Simulation summary

| formula | space group | method | energy of mixing from Al2Ge2O7 and Ga2Ge2O7 in the C2/c structure [meV/atom] |
|---|---|---|---|
| monoclinic AlGaGe₂O₇ | Cc | DFT-r2SCAN | 1.336 |